In6Ga2PtO8 [Fm-3m] / SevenNet-l3i5 (machine-learned potential) / bulk modulus 115 GPa
Zr2Co2Sn [Cmmm] / PET-OMat-S (machine-learned potential) / bulk modulus 114 GPa
Ba2Sn3O8 [C2/m] / GGA-PBEsol / bulk modulus 103 GPa
ordered CsCaAs0.25P0.25Sb0.5 [I4mm] / GGA-PBEsol / bulk modulus 20 GPa
Zr6Se3S [Amm2] / GGA-PBEsol / bulk modulus 82 GPa
Y3GeC [Pm-3m] / PET-MAD-S 1.6 (machine-learned potential) / bulk modulus 85 GPa
ScInZnSe3 [Cmcm] / GGA-PBEsol / bulk modulus 34 GPa
Sc6O3N2 [C2/m] / SevenNet-l3i5 (machine-learned potential) / bulk modulus 165 GPa
Co6Ga5Ge [Cmmm] / GGA-PBEsol / bulk modulus 198 GPa
V2Pd3Au3 [Fmmm] / SevenNet-0 (machine-learned potential) / bulk modulus 153 GPa
Hg3Zn4Te7 [Cm] / GGA-PBEsol / bulk modulus 46 GPa
GdBiO3 [Cm] / MACE-MPA-0 (machine-learned potential) / bulk modulus 62 GPa
HfNbAg [P4/nmm] / GGA-PBEsol / bulk modulus 145 GPa
Rh2Au3Zn4 [P-3m1] / GGA-PBEsol / bulk modulus 170 GPa
AgGaSTe [Cc] / MACE-MPA-0 (machine-learned potential) / bulk modulus 44 GPa
BaSr2Mg3O6 [C2] / rigid-ion Morse (force field) / bulk modulus 70 GPa
TaV3Pt12 [Fmm2] / PET-OMAD-S (machine-learned potential) / bulk modulus 267 GPa
V4AuCuC2 [P-6m2] / GGA-PBEsol / bulk modulus 202 GPa
BeNaAgSiSe4 [I-4] / GGA-PBEsol / bulk modulus 49 GPa
Cu3AlIn2Se6 [C2] / rVV10 / bulk modulus 30 GPa
GdPd2Ga3 [P6/mmm] / GGA-PBEsol / bulk modulus 123 GPa
SnSe5 [C2/m] / rVV10 / bulk modulus 35 GPa
Ni5Cu6 [C2/m] / MACE-MPA-0 (machine-learned potential) / bulk modulus 154 GPa
Zr3Pt2PdZn3 [P-62m] / GGA-PBEsol / bulk modulus 153 GPa
ordered CaRhSn0.25Si0.5Ge0.25N [Pm] / PET-OMAD-S (machine-learned potential) / bulk modulus 110 GPa
ordered Hg0.2Zn0.8S0.4Te0.6 [R3m] / Stillinger-Weber (force field) / bulk modulus 80 GPa
Mg3Au2Zn [P4/mmm] / SevenNet-0 (machine-learned potential) / bulk modulus 71 GPa
Cr3MoFe2 [Amm2] / MACE-MPA-0 (machine-learned potential) / bulk modulus 192 GPa
Hf3RhS6 [R-3] / MACE-MPA-0 (machine-learned potential) / bulk modulus 81 GPa
TaNbCo [Fmmm] / MACE-MPA-0 (machine-learned potential) / bulk modulus 239 GPa
VZn3Ga3 [R-3m] / PET-MAD-S 1.6 (machine-learned potential) / bulk modulus 93 GPa
CsRb2K2LiBi2 [R-3m] / r²SCAN / bulk modulus 12 GPa